DFT (r2SCAN) run on scandium monogermanide (I41/amd) finished: modulus of rigidity = 54.1 GPa, E-modulus = 137 GPa, transverse contraction ratio = 0.26, calculated density = 5.12 g/cm³, bulk modulus = 95.6 GPa, universal anisotropy index (5G_V/G_R + K_V/K_R − 6) = 1.4
DFT (r2SCAN) run on AgTaO2(SeO3) (Pbcm) finished: modulus of rigidity = 37.3 GPa, E-modulus = 97.7 GPa, transverse contraction ratio = 0.31, calculated density = 6.49 g/cm³, bulk modulus = 82.1 GPa, universal anisotropy index (5G_V/G_R + K_V/K_R − 6) = 1.4
DFT (r2SCAN) run on ZnGa2Al4 (R-3m) finished: modulus of rigidity = 21.6 GPa, E-modulus = 59.4 GPa, transverse contraction ratio = 0.38, calculated density = 4.63 g/cm³, bulk modulus = 81.1 GPa, universal anisotropy index (5G_V/G_R + K_V/K_R − 6) = 0.04
DFT (r2SCAN) run on Ta3Nb3Ir2 (Pmm2) finished: modulus of rigidity = 123 GPa, E-modulus = 317 GPa, transverse contraction ratio = 0.29, calculated density = 14.7 g/cm³, bulk modulus = 247 GPa, universal anisotropy index (5G_V/G_R + K_V/K_R − 6) = 0.50
DFT (r2SCAN) run on TiNb2Rh9 (P4/mmm) finished: modulus of rigidity = 155 GPa, E-modulus = 389 GPa, transverse contraction ratio = 0.26, calculated density = 11.2 g/cm³, bulk modulus = 266 GPa, universal anisotropy index (5G_V/G_R + K_V/K_R − 6) = 0.33
DFT (r2SCAN) run on RuIr (P-6m2) finished: modulus of rigidity = 176 GPa, E-modulus = 455 GPa, transverse contraction ratio = 0.29, calculated density = 17.6 g/cm³, bulk modulus = 361 GPa, universal anisotropy index (5G_V/G_R + K_V/K_R − 6) = 0.44
DFT (r2SCAN) run on Y2Co2Te (P63/mmc) finished: modulus of rigidity = 42.9 GPa, E-modulus = 110 GPa, transverse contraction ratio = 0.28, calculated density = 6.29 g/cm³, bulk modulus = 82.6 GPa, universal anisotropy index (5G_V/G_R + K_V/K_R − 6) = 0.03
DFT (r2SCAN) run on Ca2PtGa3 (P63/mmc) finished: modulus of rigidity = 52.8 GPa, E-modulus = 130 GPa, transverse contraction ratio = 0.23, calculated density = 7.01 g/cm³, bulk modulus = 79.5 GPa, universal anisotropy index (5G_V/G_R + K_V/K_R − 6) = 0.08